Computed values

- GaN, layered hexagonal, buckling suppressed by constraint, cation-site dopants Sr (4.17%) and Si (4.17%), stress-free, one quasi-random Ga44Sr2Si2N48 cell: r²SCAN (remark: not checked against measurements) energy relative to the wurtzite phase 495.5 meV per formula unit
- rock salt ZnS with Ca on 33.3% of the cation sites, stress-free, one quasi-random Zn32Ca16S48 cell: PBEsol (remark: the same calculation in r2SCAN+rVV10 missed its lab check) energy relative to the wurtzite phase 145.1 meV per formula unit
- rocksalt-structured Zn0.67Mg0.33O with substitutional Sc (4.17% of cation sites) and charge-compensating cation vacancies (2.08% of cation sites), stress-free, one quasi-random Zn29Mg16Sc2O48 cell: PBEsol (remark: the same calculation in r2SCAN+rVV10 missed its lab check) energy relative to the wurtzite phase 25.6 meV per formula unit
- rock-salt AlN co-doped with 8.33 at.% Mg and 4.17 at.% V (cation basis), stress-free, one quasi-random Al42Mg4V2N48 cell: PBEsol (remark: the same calculation in r2SCAN+rVV10 missed its lab check) energy relative to the wurtzite phase 174.5 meV per formula unit